{"formula": "CoNi2B", "sg": "Pnma", "xc": "r2SCAN", "total magnetic moment per atom [Bohr magnetons per atom]": 0.48}
{"formula": "cubic Ni20Sn2GeB6(111) surface", "sg": "Fm-3m", "case": "nonmagnetic calculation", "xc": "r2SCAN", "E_surf [J/m2]": 1.93}